DFT results

[r2SCAN] TiPd2 (I4/mmm), -2% uniaxial strain along [001]: average lateral strain = 0.747 %
[HSE06] ordered Mg0.5Cd0.5Te (R3m), uniaxial strain ε = -1% along [0001]: average lateral strain = 0.282 %
[HSE06] delafossite AgInO2 (R-3m), uniaxial strain ε = -2.4% along [1-100]: average lateral strain = 0.625 %
[r2SCAN+D3(BJ)] 2H-NbS2 (P63/mmc), +3% uniaxial strain along [11-20]: average lateral strain = -0.727 %